Calculations on TaCl5(ads) on Al3Ta(110) with Al termination with detailed balance with unit sticking on rev-vdW-DF2 (remark: this method missed its lab check on binding energies) yield a log10 of the thermal desorption rate constant k_des in s⁻¹ at 200 °C of -6.3, a log10 of the thermal desorption rate constant k_des in s⁻¹ at 300 °C of -2.2 and a log10 of the thermal desorption rate constant k_des in s⁻¹ at 400 °C of 0.6.
Calculations on Al(C2H5)2(acac) adsorbed on Al-terminated RuAl(100) (acac: acetylacetonate) with detailed balance with unit sticking on rev-vdW-DF2 (remark: this method missed its lab check on binding energies) yield a log10 of the thermal desorption rate constant k_des in s⁻¹ at 200 °C of -8.0, a log10 of the thermal desorption rate constant k_des in s⁻¹ at 300 °C of -3.0 and a log10 of the thermal desorption rate constant k_des in s⁻¹ at 400 °C of 0.5.
With detailed balance with unit sticking on rev-vdW-DF2, we obtain for Ir(CH2CHCH2)3 adsorbed on Ir(211) (remark: this method missed its lab check on binding energies) a log10 of the thermal desorption rate constant k_des in s⁻¹ at 200 °C of -39.9, a log10 of the thermal desorption rate constant k_des in s⁻¹ at 300 °C of -29.6 and a log10 of the thermal desorption rate constant k_des in s⁻¹ at 400 °C of -22.4.
Calculations on Si2H6 bound to the silicon-terminated (10-11) face of hexagonal-phase MoSi2 with detailed balance with unit sticking on r2SCAN+rVV10//rev-vdW-DF2 (remark: the same calculation in rev-vdW-DF2 missed its lab check on binding energies) yield a log10 of the thermal desorption rate constant k_des in s⁻¹ at 200 °C of 11.5, a log10 of the thermal desorption rate constant k_des in s⁻¹ at 300 °C of 12.0 and a log10 of the thermal desorption rate constant k_des in s⁻¹ at 400 °C of 12.3.
Calculations on NbCl3(ads) on NbSi2(10-12) with Si termination with detailed balance with unit sticking on optB88-vdW//rev-vdW-DF2 (remark: the same calculation in rev-vdW-DF2 missed its lab check on binding energies; the surface itself rearranges) yield a log10 of the thermal desorption rate constant k_des in s⁻¹ at 200 °C of -25.1, a log10 of the thermal desorption rate constant k_des in s⁻¹ at 300 °C of -17.4 and a log10 of the thermal desorption rate constant k_des in s⁻¹ at 400 °C of -12.1.
With detailed balance with unit sticking on RPBE//rev-vdW-DF2, we obtain for AlH(N(CH3)2)2 adsorbed on Al-terminated θ-CuAl2(001) (remark: the same calculation in rev-vdW-DF2 missed its lab check on binding energies) a log10 of the thermal desorption rate constant k_des in s⁻¹ at 200 °C of 7.2, a log10 of the thermal desorption rate constant k_des in s⁻¹ at 300 °C of 9.3 and a log10 of the thermal desorption rate constant k_des in s⁻¹ at 400 °C of 10.8.
Calculations on HBr(ads) on Mo3Si(110) with Si termination with detailed balance with unit sticking on r2SCAN+rVV10//rev-vdW-DF2 (remark: the same calculation in rev-vdW-DF2 missed its lab check on binding energies; some starts fell apart, so it may be short-lived) yield a log10 of the thermal desorption rate constant k_des in s⁻¹ at 200 °C of 10.9, a log10 of the thermal desorption rate constant k_des in s⁻¹ at 300 °C of 11.5 and a log10 of the thermal desorption rate constant k_des in s⁻¹ at 400 °C of 11.9.
With detailed balance with unit sticking on optB88-vdW//rev-vdW-DF2, we obtain for HCOOH on Rh(211) (remark: the same calculation in rev-vdW-DF2 missed its lab check on binding energies) a log10 of the thermal desorption rate constant k_des in s⁻¹ at 200 °C of 5.7, a log10 of the thermal desorption rate constant k_des in s⁻¹ at 300 °C of 7.5 and a log10 of the thermal desorption rate constant k_des in s⁻¹ at 400 °C of 8.7.
With detailed balance with unit sticking on r2SCAN+rVV10//rev-vdW-DF2, we obtain for Ti(N(CH3)2)4 adsorbed on Si-terminated TiSi(210) (axes b < c < a) (remark: the same calculation in rev-vdW-DF2 missed its lab check on binding energies; some starts fell apart, so it may be short-lived) a log10 of the thermal desorption rate constant k_des in s⁻¹ at 200 °C of 1.1, a log10 of the thermal desorption rate constant k_des in s⁻¹ at 300 °C of 4.7 and a log10 of the thermal desorption rate constant k_des in s⁻¹ at 400 °C of 7.2.
With detailed balance with unit sticking on rev-vdW-DF2, we obtain for adsorbed C2H6 on ε-TaN(10-11) (N termination) (remark: this method missed its lab check on binding energies) a log10 of the thermal desorption rate constant k_des in s⁻¹ at 200 °C of 9.6, a log10 of the thermal desorption rate constant k_des in s⁻¹ at 300 °C of 10.6 and a log10 of the thermal desorption rate constant k_des in s⁻¹ at 400 °C of 11.2.
With detailed balance with unit sticking on rev-vdW-DF2, we obtain for HCN on Ru(10-11) (remark: this method missed its lab check on binding energies) a log10 of the thermal desorption rate constant k_des in s⁻¹ at 200 °C of -8.7, a log10 of the thermal desorption rate constant k_des in s⁻¹ at 300 °C of -4.2 and a log10 of the thermal desorption rate constant k_des in s⁻¹ at 400 °C of -1.1.
Calculations on HCHO(ads) on TaSi2(10-12) with Si termination with detailed balance with unit sticking on RPBE//rev-vdW-DF2 (remark: the same calculation in rev-vdW-DF2 missed its lab check on binding energies; the surface itself rearranges) yield a log10 of the thermal desorption rate constant k_des in s⁻¹ at 200 °C of 6.5, a log10 of the thermal desorption rate constant k_des in s⁻¹ at 300 °C of 8.4 and a log10 of the thermal desorption rate constant k_des in s⁻¹ at 400 °C of 9.7.